Simulation summary

According to r2SCAN, Fe$_3$Cu$_2$S$_{10}$ (space group P1) has a bulk modulus of 120 GPa. According to r2SCAN, IrCo$_3$ (space group P6$_3$/mmc) has a bulk modulus of 247 GPa. According to r2SCAN+U, WTiO$_5$ (space group C2/m) has a bulk modulus of 158 GPa. According to r2SCAN, Ti$_4$N$_5$ (space group P$\bar{1}$) has a bulk modulus of 238 GPa. At the r2SCAN level, Pt$_{12}$La (space group I4/mmm) shows a bulk modulus of 218 GPa. According to r2SCAN, Al$_4$GaPd$_4$ (space group R$\bar{3}$m) has a bulk modulus of 150 GPa. At the r2SCAN level, Bi$_2$Ca$_2$O$_7$ (space group Imma) shows a bulk modulus of 122 GPa. Measurements on V2O5 (Pmmn) find a bulk modulus of 50 GPa. At the r2SCAN+U level, V$_2$O$_5$ (space group P2$_1$/c) shows a bulk modulus of 33 GPa.